We ran PET-OMat-S (machine-learned potential) on HfPdNi2Si4 in Pm and found that its G_VRH is 55.87 GPa, its Young's modulus (Voigt–Reuss–Hill average) is 148.1 GPa, its Poisson's ratio (Voigt–Reuss–Hill average) is 0.325, its speed of sound (longitudinal, polycrystalline) is 5.313 km s⁻¹, its S-wave velocity of the polycrystalline material is 2.704 km s⁻¹ and its θ_D from the mean sound velocity is 374.5 K.
When Zr2CN in C2/m is calculated with PBEsol, the formation enthalpy is -1.49 eV/atom.
We ran mTASK on KNaZnCdBiSb in P3m1 and found that its DOS within ~0.2 eV of E_F is 0.038 states/eV per atom.
We ran BLYP on Cu7AgIn in Imm2 (remark: doubtful: it includes the strain energy of another functional's geometry) and found that its formation enthalpy is 0.12 eV/atom.